Within r²SCAN, antiperovskite Pr₃AlC is found to have a CIELAB lightness of 78, an a* coordinate in CIELAB color space of -6, a CIELAB yellow-blue coordinate b* of 1 and a C*ab of 6.
Within r²SCAN, Hf₂ZrSn (space group Cmcm) is found to have an average volume per atom of 23 Å³ per atom.
Within r²SCAN, La4Ge2As (space group I-42d) is found to have a ρλ along the worst axis of 40.7 ×10⁻¹⁶ Ω m² and a transport spin polarisation of 42 %.
Hf₂Pd₂Cu₂InAl (space group P4̄m2) was studied in r²SCAN, where its reflection dip wavelength λ_dip equals 460 nm and its reflectance at the dip equals 34 %.
Rb₂PbCoF₆ (space group C2/m) was studied in HSE06, where its max abs(m) in Co atomic spheres equals 2.65 Bohr magnetons.
Within r2SCAN+rVV10, CeNdGeCl₂ (space group P3m1) is found to have a mean Bader charge on cerium atoms of 1.69 e, a mean Bader charge on neodymium atoms of 1.74 e, a mean Bader charge on germanium atoms of -1.86 e and a mean Bader charge on chlorine atoms of -0.79 e.
La₄YTe₅ (space group I4/mmm) was studied in r2SCAN+rVV10, where its Te 5p orbital occupancy per atom equals 4.4 and its occupied Te 5p band centre relative to EF equals -4.12 eV.
La₆Ru₂RhAu (space group R3) was studied in r²SCAN, where its ρλ along the worst axis equals 37.8 ×10⁻¹⁶ Ω m².
Within r2SCAN shifted to the HSE06 gap, NaZn(BH₄)₃ (space group P2₁/c) is found to have a n(0) of 1.58, an ε∞ of 2.50, an index of refraction at 589 nm of 1.60, an optical anisotropy Δn in the long-wavelength limit of 0.047, a Δn at 589 nm of 0.050 and a reciprocal dispersive power of 46.
Within r2SCAN+U, ZnInMoO4 (space group Imma) is found to have a linear pressure coefficient of Eg of 23.9 meV/GPa, a calculated band-gap deformation potential dE_g/d ln V of -3.81 eV, a calculated V(∂Eg^dir/∂V) of -4.05 eV, a log-log slope of magnetic moment versus volume of 0.33 and a bulk modulus (K) of 160 GPa.
Ba₂CuCr₂F₁₄ (space group C2/c) was studied in r2SCAN+U, where its ΔE_hull equals 46 meV atom⁻¹ and its crystal density equals 4.34 g cm⁻³.
Ga2CrS4 (space group P-1) was studied in r2SCAN+rVV10, where its effective hole mass along a direction tilted 22° from the normal to the b–c plane equals 1.6 mₑ, its effective hole mass along a direction 25 degrees from the crystallographic b axis equals 5.8 mₑ and its hole mass 17° off the ab-plane normal equals 8.5 mₑ.
Cu₂Br₃F (space group C2/m) was studied in r2SCAN+rVV10, where its nearest-neighbour bond length d(Cu–F) equals 2.04 angstrom and its nearest-neighbour bond length d(Cu–Br) equals 2.38 angstrom.
Within r²SCAN, La₅CoSi₂ (space group Pbam) is found to have a ρλ along the worst axis of 38.0 ×10⁻¹⁶ Ω m².
KCoIrCl₆ (space group C2) was studied in r2SCAN+U+rVV10, where its mean Bader charge on potassium atoms equals 0.87 e, its mean Bader charge on cobalt atoms equals 1.27 e, its mean Bader charge on iridium atoms equals 1.07 e and its mean Bader charge on chlorine atoms equals -0.54 e.
Ta₁₂O₂₉(PO₄) (space group C2) was studied in r²SCAN, where its average volume per atom equals 14 Å³ per atom.
CoPdPt₂O₆ (space group Cmmm) was studied in r2SCAN+U, where its conduction-band effective mass equals 2.40 mₑ.
FeRhAs₆ (space group C2/m) was studied in r²SCAN, where its B0 equals 115 GPa.
IF₃ (space group Pnma) was studied in r2SCAN+rVV10 shifted to the HSE06 gap, where its n(0) equals 1.77, its ε∞ equals 3.12, its index of refraction at 589 nm equals 1.81, its optical anisotropy Δn in the long-wavelength limit equals 0.311, its Δn at 589 nm equals 0.328 and its reciprocal dispersive power equals 25.
Within r²SCAN, Y₅Cu₄Al (space group P4/mmm) is found to have a mean Bader charge on yttrium atoms of 1.48 e, a mean Bader charge on copper atoms of -1.50 e and a mean Bader charge on aluminum atoms of -1.39 e.
La4SnSbTe2 (space group P2/m) was studied in r2SCAN+rVV10, where its 5s-projected local density of states at the Fermi level per eV per tellurium atom equals 0.002 and its 5p-projected local density of states at the Fermi level per eV per tellurium atom equals 0.050.
Within r²SCAN, TaNb₂AlB₈ (space group P6/mmm) is found to have a reflectance at a wavelength of 450 nm of 51 %, a reflectance at a wavelength of 550 nm of 55 %, a reflectance at a wavelength of 633 nm of 61 % and a reflectance at a wavelength of 650 nm of 62 %.
Pd₈SnTe₂ (space group Cm) was studied in r²SCAN, where its 4d-projected local density of states at the Fermi level per eV per palladium atom equals 0.25, its 5s-projected local density of states at the Fermi level per eV per tin atom equals 0.070, its 5p-projected local density of states at the Fermi level per eV per tin atom equals 0.31, its 5s-projected local density of states at the Fermi level per eV per tellurium atom equals 0.057 and its 5p-projected local density of states at the Fermi level per eV per tellurium atom equals 0.44.
Within r²SCAN, La₄Ni₂Pd₅ (space group P2/m) is found to have a mean atoms-in-molecules (AIM) basin volume for La of 21.3 Å³, a mean atoms-in-molecules (AIM) basin volume for Ni of 17.8 Å³ and a mean atoms-in-molecules (AIM) basin volume for Pd of 23.1 Å³.